Computed values

DFT-r2SCAN run on AlFr2Te3O12 [#166] finished: magnetization = 0.045 T, spin polarisation P(EF) = -100 %
DFT-r2SCAN run on Ni2ZrSi [Cmcm] finished: ε′(633 nm) = -0.34, Im(ε) at 633 nm = 24
DFT-r2SCAN run on Ga6PdY2 [#225] finished: modulus of rigidity = 41.0 GPa, Young's modulus (Y) = 107 GPa, Poisson ratio = 0.31, ρ_calc = 6.96 g/cc, hydrostatic bulk modulus = 91.9 GPa, universal anisotropy index (5G_V/GR + KV/KR − 6) = 0.81
DFT-r2SCAN run on MoNbRbO6 [#143] finished: density of states effective mass for electrons = 18 m_e, effective DOS Nc (T = 300 K) = 2e+21 cm^-3, energy separation to the next conduction band = 0.12 eV, effective mass of a hole (m*h) = 7.4 m_e, mdh* = 7.9 m_e, effective density of states in the valence band at 300 K = 5.6e+20 cm^-3
r²SCAN+U run on FeV5P6O24 [#1] finished: effective mass of holes in a direction inclined at 12° to [01−1] = 13 m_e, effective mass of holes in a direction inclined at 20° to [10−1] = 44 m_e
DFT-r2SCAN run on GaCuTiGe [#129] finished: reflectance (λ = 450 nm) = 52 %, reflectance (λ = 550 nm) = 51 %, reflectance (λ = 633 nm) = 49 %, reflectance (λ = 650 nm) = 49 %
r²SCAN+rVV10 run on PdAgTlBr5 [#15] finished: Tl 6s partial density of states at the Fermi level per eV per Tl atom = 0.002, Tl 6p partial density of states at the Fermi level per eV per Tl atom = 0.002, Ag 4d partial density of states at the Fermi level per eV per Ag atom = 0.021, Pd 4d partial density of states at the Fermi level per eV per Pd atom = 0.18, Br 4p partial density of states at the Fermi level per eV per Br atom = 0.060
DFT-r2SCAN run on InAu2Sc3 [#123] finished: nearest-neighbour Sc–Au distance = 2.90 Å, nearest-neighbour Sc–In distance = 3.09 Å
DFT-HSE06 run on AgSrP [#109] finished: theoretical band gap = 0.59 eV
r²SCAN+rVV10 run on InMgYCl6 [#163] finished: nearest-neighbour Mg–Cl distance = 2.51 Å, nearest-neighbour Y–Cl distance = 2.64 Å, nearest-neighbour In–Cl distance = 3.14 Å
DFT-r2SCAN run on Zn4CuPt2 [#14] finished: theoretical SOC-corrected band gap = 0.00 eV
DFT-r2SCAN run on Rh2HfY [#123] finished: stiffness matrix element C11 = 221 GPa, stiffness matrix element C12 = 119 GPa, stiffness matrix element C13 = 116 GPa, stiffness matrix element C33 = 211 GPa, stiffness matrix element C44 = 45.0 GPa, stiffness matrix element C66 = 20.9 GPa
r²SCAN with spin–orbit coupling run on C15H14Cl2N2O2 [#2] finished: valence-band spin splitting = 0.00 meV, spin-splitting parameter α of the valence band = 0.00 eV Å, conduction-band spin splitting Δc = 0.00 meV, coefficient α of the linear-in-k spin splitting in the conduction band = 0.00 eV Å
DFT-HSE06 run on LuCuSeS [P3m1] finished: theoretical Eg^dir = 2.77 eV, theoretical SOC-corrected band gap = 2.22 eV
DFT-HSE06 run on CoCu2Cl5 [#8] finished: theoretical band gap = 0.00 eV
DFT-r2SCAN run on InRu4Zr3 [#166] finished: cell volume per atom = 17.0 Å^3/atom